Calculated properties

Q: What does r²SCAN+rVV10 give for lead substituting for arsenic (Pb_As) (next to 6 Te) in monoclinic arsenic telluride (space group No. 12) (site fraction 1/12)?
A: The ΔE_sub is -0.18 eV.

Task: estimate the PBEsol result for Li3TlTe3 (space group Pm-3m) (remark: doubtful).
Answer: density of states N(E) averaged over approximately EF ± 0.4 eV 0.371 states/eV per atom

Task: estimate the PET-OMat-S (machine-learned potential) result for Ni substituting for Ag (next to 1 Br and 3 Cl) in Ag2ClBr (space group P3m1) (1 in 18).
Answer: ΔE_sub 1.15 eV

Q: What does r2SCAN give for the (100) surface of tetragonal Au2Sc (space group No. 139) (film thickness 8.8 Å)?
A: The density of states N(E) averaged over approximately EF ± 0.2 eV is 0.510 states/eV per atom.

Q: What does PBE give for the (0001) surface of C40 VSi2 (space group P6422) (8.5 Å film)?
A: The density of states N(E) averaged over approximately EF ± 0.2 eV is 0.607 states/eV per atom, the spin polarisation near the Fermi level is -8.54 % and the maximum site-projected spin moment is 1.025 μ_B.

Task: estimate the PBEsol result for InAlS3 (space group R32).
Answer: volume 19.5 A^3/atom

Task: estimate the PBEsol result for Ni substituting for Li in AgLiTcCl6 (space group R3) (1 in 4) (remark: doubtful: the cells may be in different spin or electronic states, so their differences needn't come from the stated change).
Answer: ΔE_sub 0.56 eV

Q: What does PW91 give for the (110) surface of aluminum arsenide (film thickness 18.2 Å)?
A: The E_vac − E_VBM is 5.36 eV.
Measurements on AlAs (F-43m) find an ionisation energy of 6 eV.

Task: estimate the PBEsol result for arsenic substituting for tin (As_Sn) in tetragonal ordered TiGaSn0.5Ge0.5 (space group No. 99) (site fraction 1/4).
Answer: density of states N(E) averaged over approximately EF ± 0.4 eV 0.514 states/eV per atom

Q: What does PBEsol give for the (001) surface of monoclinic magnesium titanate (space group No. 12) (film thickness 6.4 Å)?
A: The calculated energy gap is 3.08 eV.
When bulk MgTiO3 (geikielite, R-3) is measured, the band gap is 3.7 eV.

Q: What does r²SCAN+SOC give for a (111)-cut slab of Ac3La (thickness ≈ 9 Å)?
A: The E_vac − EF is 3.04 eV.

Q: What does r2SCAN give for tetragonal OSeZr (space group No. 129)?
A: The calculated smallest direct gap is 1.009 eV.

Task: estimate the PET-OMAD-S (machine-learned potential) result for the (11-20) surface of Au2AgSn (space group P-6m2) (6.2 Å film).
Answer: surface energy per unit area 0.77 J/m²

Q: What does PBE+D3(BJ) give for rhombohedral BaHgO2 (space group No. 166)?
A: The calculated energy gap is 2.36 eV.

Q: What does r2SCAN give for Mg2SSe (space group R3m)?
A: The calculated maximum bandgap in the neighbourhood of the Fermi energy is 3.367 eV and the calculated occupied-unoccupied gap is 3.367 eV.

Q: What does PBEsol+D3(BJ) give for boron subarsenide (B6As)?
A: The calculated energy gap is 2.62 eV.
As measured, B6As (R-3m) has a band gap of 3.47 eV.